ScGeSbTe4 (R3m, #160) by DFT (LDA) → computed energy band gap 0.00 eV
MnFe3Co3Pt (P4mm, #99) by DFT (LDA) (remark: not the ground state; doubtful) → electronic density of states near the Fermi level (within about 0.2 eV) 1.172 states/eV per atom, spin polarisation of the electronic states near the Fermi level 25.62 %, Hill-averaged shear modulus G_H 161.4 GPa, isotropic Young's modulus in the Voigt–Reuss–Hill (VRH) scheme 396.0 GPa, single-crystal elastic constant C11 388.8 GPa, single-crystal elastic constant C12 179.9 GPa
Ru3Mo2C2N3 (R3m), at 16 GPa by DFT (r2SCAN) → unit-cell edge length a 3.154 Å, lattice parameter c 33.61 Å, mass density 9.655 g/cm^3, average nearest-neighbor distance ⟨d_NN⟩ 2.048 Å, ⟨d_NN⟩ (Ru site, 6-fold coordination) 2.153 Å
BeCdHgTe3 (P3m1, #156) by DFT (PBEsol) → minimum optical phonon frequency ω_min at the Γ point (imaginary modes negative) 23.22 cm-1